{"formula": "the reaction SiH2I* → SiH2* + I* on Si-terminated MnP-type RhSi(011) (axes b < a < c)", "xc": "RPBE//rev-vdW-DF2", "remark": "not checked against measurements", "surface reaction energy ΔE, each adsorbate in its own cell [eV]": 0.12}
{"formula": "hydrogen substituting for oxygen (H_O) in a-InGaZnO4 at a low density of 5.24 g/cm³", "case": "mean over sites", "xc": "HSE06 hybrid DFT", "remark": "a learned potential made the glass; not checked against measurements", "H incorporation energy per atom in the vacancy, referenced to H2 gas, charge 0 when empty and +1 when filled, Fermi level at the CBM (negative is favorable) [eV]": -0.16, "H incorporation energy per atom in the vacancy, referenced to H2 gas, charge +2 when empty and +1 when filled, Fermi level at the CBM (negative is favorable) [eV]": -0.72}
{"formula": "CH3C(CH2)(CH3)NH2(ads) → CH3C(CH)(CH3)NH2(ads) + H(ads) on the Cu(111) surface", "xc": "r2SCAN+rVV10//rev-vdW-DF2", "remark": "the same calculation in rev-vdW-DF2 missed its lab check", "Ea from the adsorbed reactant [eV]": 1.08}
{"formula": "reaction Ru(cod)(CO)3* → Ru(cyclo[CCH2CH2CHCHCH2CH2CH])(CO)3* + H* on Ru(0001)", "case": "cod: 1,5-cyclooctadiene", "xc": "rev-vdW-DF2", "remark": "this method missed its lab check", "transition-state energy relative to the gas-phase reactant [eV]": -3.75}
{"formula": "Heusler Cu2ZrAl", "xc": "TASK", "remark": "not checked against measurements", "ρ₀ × λ, isotropic constant electron mean free path [×10⁻¹⁶ Ω m²]": 12.3}
{"formula": "HF2⁻-mediated Si–O bond breaking with NH4⁺ participation in the SiO2 model compound SiF3-OSiH3 in water", "case": "3 further explicit waters, etchant at 1 mol/L, its parts already together, associative path", "xc": "ωB97M-V/SMD//B3LYP-D4", "remark": "this method missed its lab check", "ΔG of the product complex vs. separated reactants (25 °C) [kJ/mol]": -41.7}
{"formula": "the gas-phase reaction SiCl3N(C(CH3)(NCH(CH3)2))(CH(CH3)2) → SiCl3N(C(CH3)(NCH(CH3)2))(CHCH3) + CH3", "xc": "r2SCAN+rVV10//PBE0-D3(BJ)", "remark": "not checked against measurements", "reaction enthalpy ΔrH at T = 298 K [kJ/mol]": 279.4}
{"formula": "OH-passivated 4H-SiC(0001) (one Si–OH bond per topmost Si)", "case": "aniline adsorbed, 0.98 nm² cell", "xc": "HSE06-D3(BJ)//r2SCAN+rVV10", "remark": "not checked against measurements; on the hexagonally stacked one of this polytype's two terraces", "molecular adsorption energy (negative if bound) [eV]": -0.64}
{"formula": "second intermediate in the aqueous cleavage of the Ge-Si bond of Ge(OSiH3)3-SiH3 (a cluster model of SiGe under its native oxide) by HF2⁻", "case": "3 further explicit waters, etchant at 1 mol/L, associative path; at this point: adduct", "xc": "B3LYP-D4/C-PCM", "internuclear distance of the scissile Ge–Si bond to the leaving group [angstrom]": 2.409}
{"formula": "protolytic elimination of HCl from ScCl3 + HI to form ScCl2I in the gas phase", "xc": "collision-limit rate theory on PBE0-D3(BJ)//ωB97X-D3(BJ)", "remark": "the same calculation in ωB97M-V missed its lab check on rates; no saddle was found, and the real rate may be far lower", "upper-bound log₁₀[k∞(100 °C)/(cm³ molec⁻¹ s⁻¹)]": -10.4, "upper-bound log₁₀[k∞(200 °C)/(cm³ molec⁻¹ s⁻¹)]": -10.1, "upper-bound log₁₀[k∞(300 °C)/(cm³ molec⁻¹ s⁻¹)]": -10.0, "upper-bound log₁₀[k∞(400 °C)/(cm³ molec⁻¹ s⁻¹)]": -9.9}
{"formula": "LuAg4", "sg": "I4/m, no. 87", "case": "r2SCAN structure", "xc": "PBEsol + Boltzmann transport with a constant mean free path", "remark": "the same calculation in r2SCAN missed its lab check", "apparent charge-carrier density from the modulus of the mean Hall constant at 295 K [×10²² cm⁻³]": 3.04, "Hall mobility per nm of mean free path at 295 K [cm²/Vs]": 1.32}
{"formula": "Nb3Au2", "sg": "I4/mmm, no. 139", "case": "r2SCAN structure", "xc": "LAK", "average carrier speed at the Fermi level [×10⁵ m/s]": 4.40}
{"formula": "CH2-bridged OSG (SiCOH) with CH2 at 25% of the bridging sites (modeled as Si32C16O48H32)", "case": "reaction Si-C + HCl → Si-Cl + H-C of one molecule with one Si-C bond, at one 1.84 Å bond picked as typical, with the attacked Si bonded to 3 O and 1 C, and the leaving C to 2 H and 2 Si at angles of 105°, 106° and 132° to the bond", "xc": "r2SCAN+rVV10", "remark": "this method missed its lab check on reaction energies; the glass is a bond-switching model", "energy of the product minus that of the free molecule plus the empty glass [eV]": 0.47}
{"formula": "one Ir atom on free-standing monolayer 1H-MoTe2 with one Mo vacancy", "xc": "rev-vdW-DF2 on r2SCAN+rVV10 geometries", "remark": "the same calculation in r2SCAN+rVV10 missed its lab check", "adsorption energy at the most stable site, relative to the isolated atom (positive = bound) [eV]": 9.76, "energy at the top of the pass-through barrier, relative to the atom far from the sheet [eV]": -5.30, "relative energy of the deepest site (zero: adatom on pristine sheet) [eV]": -6.10, "relative energy of the pass-through transition state (zero: adatom on pristine sheet) [eV]": -1.64}
{"formula": "Al adatom on freestanding monolayer 1T-HfS2", "xc": "r2SCAN+rVV10", "remark": "depends on the cell's size; not checked against measurements", "binding energy of the free neutral atom to the sheet (positive if bound) [eV]": 2.38}
{"formula": "SiClI2 adsorbed on Si/Ti-terminated Ti5Si3(0001)", "xc": "rev-vdW-DF2", "remark": "this method missed its lab check; the program warned about an electronic state; some starts fell apart, so it may be short-lived", "reaction energy of formation from gaseous HCl, SiH4, HI and H2 [eV]": -5.40}